L1₁-ordered PtCu / GGA-PBEsol (remark: doubtful) / mean density of states in a window of roughly ±0.2 eV centred on E<sub>F</sub> 0.444 states/eV per atom
InGaAlN3 (space group P3m1) / GGA-PBEsol (remark: doubtful) / one-third of the trace of the high-frequency dielectric tensor 6.421